First-principles data

Within PBEsol ΔSCF on r²SCAN+rVV10 geometries, a surface Zn atom (bonded to 3 O, and to Si of the adsorbate; 0.3 Å above the adsorbate-free surface's top heavy atom) beside the adsorbed product of the step Si2Cl6 → SiCl3* + SiCl3* (SiCl3 = trichlorosilyl) on clean wz-ZnO(10-10) surface (coverage 0.75 per nm²) (remark: its lab check passed, but had no case like this; its calibration, in a metal, may not carry over; the product may have lower forms) is found to have a binding energy Eb of the zinc 2p3/2 level with respect to the vacuum level of the surface without adsorbates (calibrated to one measured line) of 1026.80 eV.
A Zn atom (in C2H5Zn; bonded to C, and to 3 S of the surface) of the adsorbed product of the step S-H* + ZnEt2 → S-ZnEt* + C2H6 on zinc-blende ZnS(110) at 1 ML H2S (one per top Zn), a third of it split into SH and H (coverage 0.82 per nm²) was studied in PBEsol ΔSCF on r²SCAN+rVV10 geometries (remark: its lab check passed, but had no case like this; the surface is metastable, as it has a lower form; its calibration, in a metal, may not carry over; the product may have lower forms), where its binding energy Eb of the zinc 2p3/2 level with respect to the vacuum level of the surface without adsorbates (calibrated to one measured line) equals 1025.86 eV.